Within r2SCAN-D4//ωB97X-D3(BJ), the gas-phase dissociative electron attachment e⁻ + SeCl(SMe) → Se(SMe)⁻ + Cl (remark: not checked against measurements) is found to have a thermochemical threshold energy at 0 K of 0.68 eV.

Within PBE0-D3(BJ)//ωB97X-D3(BJ), dissociative ionization of gaseous C3F6 into CF3CFCF + F⁺ + 2 e⁻ by electron impact (parent molecule: hexafluoropropene) is found to have a thermochemical threshold energy at 0 K of 22.76 eV.

Within PBE0-D3(BJ)//ωB97X-D3(BJ), the process HfCl3(O2CH)(g) + e⁻ → HfCl3(g) + O2CH⁺(g, rearranged) + 2e⁻ (remark: not checked against measurements) is found to have a thermochemical threshold energy at 0 K of 13.06 eV.

Within B2GP-PLYP-D3(BJ)//ωB97X-D3(BJ), Cl atom elimination from IrCl(PF3)2 upon gas-phase electron capture to leave the Ir(PF3)2⁻ anion (remark: not checked against measurements) is found to have a thermochemical threshold energy at 0 K of 1.52 eV.

Within ωB97M-V//ωB97X-D3(BJ), the gas-phase dissociative ionization e⁻ + HfCl4(SMe2) → HfCl4 + Me2S⁺ + 2 e⁻ (remark: not checked against measurements) is found to have a thermochemical threshold energy at 0 K of 9.35 eV.

Within ωB97M-V//ωB97X-D3(BJ), the gas-phase dissociative ionization e⁻ + AlMe2(NMe3) → AlMe2 + NMe3⁺ + 2 e⁻ (remark: not checked against measurements) is found to have a thermochemical threshold energy at 0 K of 8.68 eV.

Within B2GP-PLYP-D3(BJ)//ωB97X-D3(BJ), the gas-phase dissociative ionization e⁻ + SiH2(NMe2) → SiH2 + NMe2⁺ + 2 e⁻ (remark: not checked against measurements; a ground state's spin is unsure; the ion is taken intact, though it has a lower isomer) is found to have a thermochemical threshold energy at 0 K of 11.87 eV.

Within r2SCAN-D4//ωB97X-D3(BJ), dissociative ionization of gas-phase SF5Br by electron impact to give SF5⁺ + Br + 2e⁻ (remark: not checked against measurements) is found to have a thermochemical threshold energy at 0 K of 11.62 eV.